First-principles data

r2SCAN+rVV10 run on Rb2ZrBr6 (space group Fm-3m) finished: mass density = 4.14 g/cm^3, decomposition energy ΔE_d (compound minus competing phases) = -78 meV per atom, cohesive energy = 3.70 eV atom⁻¹